Computed values

Formula, Space group, Case, Method, Result
Ag2CdSnSe2Te2, Fmm2, -, TASK, average electron effective mass 0.09 mₑ
ordered InP0.4As0.4Sb0.2, Cm, -0.8% strain applied along the [100] axis, HISS+SOC, mean atomic volume 28 Å³ per atom